NiCs2Se4 (space group C2/m, no. 12) by HSE => calculated smallest direct band-gap energy Eg,dir 1.88 eV
NpScRb2O6 (space group Fm-3m, no. 225) by HSE => calculated smallest direct band-gap energy Eg,dir 2.85 eV